{"compound": "Sc5MoN6", "space_group": "C2/m", "system": "F-for-N substitution (F_N) (site 2 of 2), substituted fraction x = 1/18", "method": "DFT (PBEsol)", "mean density of states in a window of roughly ±0.4 eV centred on EF [states/eV per atom]": 0.328}
{"compound": "Mg6Sc11MnSi12", "space_group": "Amm2", "method": "DFT (PBEsol)", "mean density of states in a window of roughly ±0.4 eV centred on EF [states/eV per atom]": 0.454, "spin polarisation in the vicinity of the Fermi level [%]": 4.07, "maximum site-projected spin moment [μB]": 3.216}
{"compound": "Co2AuCu3Sn6", "space_group": "P312", "system": "Fe-for-Co substitution (Fe_Co) (next to 2 Cu and 6 Sn), substituted fraction x = 1/6", "method": "DFT (PBEsol)", "mean density of states in a window of roughly ±0.4 eV centred on EF [states/eV per atom]": 0.539, "spin polarisation in the vicinity of the Fermi level [%]": -5.86, "total magnetization of the cell [μB]": 1.121, "maximum site-projected spin moment [μB]": 1.306}
{"compound": "KPtF6", "space_group": "R-3m", "system": "Sr-for-K substitution (Sr_K), Sr doping level: 12.5%", "method": "DFT (PBEsol)", "mean density of states in a window of roughly ±0.4 eV centred on EF [states/eV per atom]": 0.901}
{"compound": "CaMg8", "space_group": "I4/mmm", "system": "Zn-for-Mg substitution (Zn_Mg) (next to 1 Ca and 11 Mg), substituted fraction x = 1/24", "method": "optPBE-vdW", "mean density of states in a window of roughly ±0.4 eV centred on EF [states/eV per atom]": 0.484}
{"compound": "MgHfAl2", "space_group": "P4/mmm", "system": "neutral Mg-on-Hf antisite defect (Mg_Hf), periodic cell with 32 atoms", "method": "DFT (PBEsol)", "mean density of states in a window of roughly ±0.4 eV centred on EF [states/eV per atom]": 0.355}
{"compound": "Zr2TaWC4", "space_group": "P2/m", "system": "Mo-for-Ta substitution (Mo_Ta), substituted fraction x = 1/4", "method": "HSE06 hybrid DFT", "mean density of states in a window of roughly ±0.4 eV centred on EF [states/eV per atom]": 0.249}
{"compound": "Pd7InSb2", "space_group": "I4/mmm", "method": "r2SCAN+SOC", "mean density of states in a window of roughly ±0.4 eV centred on EF [states/eV per atom]": 0.325}